Calculated properties

formula & space group & system & theory & electron affinity [eV] \\
\hline
K$_2$MgH$_4$ (100) & I4/mmm & t$_{film}$ = 10.0 Å & HSE06 & 0.84 \\